First-principles data

PET-OMat-S (machine-learned potential) predicts that rhombohedral CdGeP2 in R3m, #160 (under biaxial strain of -3% in the (0001) plane) has a strain energy per atom of 15.68 meV per atom and a mean biaxial stress (tension positive) of -3.522 GPa. PET-OMat-S (machine-learned potential) gives monoclinic Ta2NbVO10 in Pm, #6 (under biaxial strain of -1% in the (100) plane) a strain energy per atom of 3.502 meV per atom and a mean biaxial stress (tension positive) of -3.987 GPa. DFT (PBE) predicts that trigonal InGaAlAs3 in P3m1, #156 (-0.75% [11-20] uniaxial strain) has a strain energy per atom of 0.397 meV per atom and a tension-positive uniaxial stress of -0.642 GPa. PET-OMat-S (machine-learned potential) predicts that orthorhombic La2Se2HI in Pmm2, #25 (under biaxial strain of +1% in the (100) plane) has a strain energy per atom of 0.818 meV per atom and a mean biaxial stress (tension positive) of 0.460 GPa. PET-OMAD-S (machine-learned potential) gives cubic BaTiO3 (+1.5% [110]/[001] shear strain) a strain energy per atom of 1.093 meV per atom and a shear stress of 1.855 GPa. SevenNet-0 (machine-learned potential) predicts that tetragonal Ba2ZrSnO6 in P4/mmm, #123 (under biaxial strain of +1.2% in the (110) plane) has a strain energy per atom of 3.849 meV per atom and a mean biaxial stress (tension positive) of 3.341 GPa. PET-MAD-S 1.6 (machine-learned potential) predicts that orthorhombic PdAuSn8 in C222, #21 (under biaxial strain of +1.6% in the (010) plane) has a strain energy per atom of 2.674 meV per atom and a mean biaxial stress (tension positive) of 1.061 GPa. hybrid DFT (HSE06) gives Pb3SnSe4 in P4/mmm (+1.6% uniaxial strain along [110]) (remark: doubtful: it includes the strain energy of another functional's geometry) a strain energy per atom of 5.847 meV per atom. DFT (PBE) gives a freestanding sheet of SnGeO4 (uniaxial strain ε_xx = +1.6%, x ∥ shortest lattice vector) a strain energy per atom of 2.326 meV per atom and a σ_2D (uniaxial, tensile positive) of 1.830 N/m. PET-OMAD-S (machine-learned potential) gives HfTi3N4 in C2/m (-2% biaxial strain in the (100) plane) a strain energy per atom of 10.47 meV per atom and a mean biaxial stress (tension positive) of -8.647 GPa. SevenNet-l3i5 (machine-learned potential) gives monoclinic TaNbO4 in P21/c, #14 (under biaxial strain of +1.2% in the (100) plane) a strain energy per atom of 3.405 meV per atom and a mean biaxial stress (tension positive) of 3.764 GPa. PET-OMAD-S (machine-learned potential) gives tetragonal Zr2In3Al3 in P-4m2, #115 (-1.5% [001] uniaxial strain) a strain energy per atom of 1.255 meV per atom and a tension-positive uniaxial stress of -1.368 GPa. SevenNet-l3i5+D3(BJ) (machine-learned potential) gives rhombohedral Bi2Sb2Se3Te3 in R3m, #160 (+1% [1-100] uniaxial strain) a strain energy per atom of 0.335 meV per atom and a tension-positive uniaxial stress of 0.366 GPa. DFT (PBEsol) gives wurtzite GaAs (under biaxial strain of +1% in the (10-10) plane) a strain energy per atom of 2.094 meV per atom and a mean biaxial stress (tension positive) of 1.461 GPa. PET-OMat-S (machine-learned potential) gives a sheet of TiPtSTe3 (-1.5% biaxial strain in its plane) a strain energy per atom of 3.464 meV per atom and an average in-plane stress (tensile positive) of -0.987 N/m. MACE-MPA-0+D3(BJ) (machine-learned potential) gives trigonal WMoS3Te in P3m1, #156 ((0001) in-plane biaxial strain of -4.5%, no out-of-plane cell relaxation) a strain energy per atom of 77.25 meV per atom and a mean biaxial stress (tension positive) of -16.19 GPa. DFT (LDA) gives orthorhombic CdZnO2 in Pmc21, #26 (+1% [001] uniaxial strain) a strain energy per atom of 0.374 meV per atom and a tension-positive uniaxial stress of 0.913 GPa. PET-MAD-S 1.6 (machine-learned potential) gives AgCuS in P4/nmm (+3.6% biaxial strain in the (100) plane) a strain energy per atom of 12.42 meV per atom and a mean biaxial stress (tension positive) of 3.254 GPa. MEAM (force field) gives rock-salt TiN in Fm-3m, #225 (under biaxial strain of -3% in the (001) plane) a strain energy per atom of 41.64 meV per atom and a mean biaxial stress (tension positive) of -25.09 GPa. MACE-MPA-0 (machine-learned potential) gives Cu3Sn in P63/mmc (+3% uniaxial strain along [1-100]) a strain energy per atom of 2.888 meV per atom and a tension-positive uniaxial stress of 2.026 GPa. DFT (PBE) predicts that hexagonal Mo3InSe3 in P63/m, #176 (+3% [11-20] uniaxial strain) has a strain energy per atom of 1.083 meV per atom and a tension-positive uniaxial stress of 0.528 GPa. DFT (PBE) predicts that monoclinic InGaAl2O6 in Cm, #8 (-2% [100] uniaxial strain) has a strain energy per atom of 0.811 meV per atom and a tension-positive uniaxial stress of -0.881 GPa. PET-MAD-S 1.6 (machine-learned potential) predicts that orthorhombic MgZnO2 in Pmn21, #31 (under biaxial strain of +0.8% in the (001) plane) has a strain energy per atom of 0.939 meV per atom and a mean biaxial stress (tension positive) of 1.571 GPa. DFT (PBEsol) gives orthorhombic Sr3Ca3Au2ZnHg in Amm2, #38 ((001) in-plane biaxial strain of +2.4%, no out-of-plane cell relaxation) a strain energy per atom of 8.015 meV per atom and a mean biaxial stress (tension positive) of 1.745 GPa.